## (010) InAl2P3 surface [Cc], 17.8 Å thin film
N12 results
electron affinity: 3.89 eV

## ScPt2Zn [I4/mmm], V_Sc⁰ defect, 32-atom cell, chemical potentials of the pure elements
PBEsol results
defect formation enthalpy ΔHf: 3.68 eV

## La2YIn3Se6 [C2/m]
PET-OMAD-S (machine-learned potential) results
atomic volume: 29.1 Å3/atom

## PbSbO2I [Cmcm]
PBEsol results
average high-frequency dielectric constant: 7.267
polarization-averaged long-wavelength refractive index: 2.696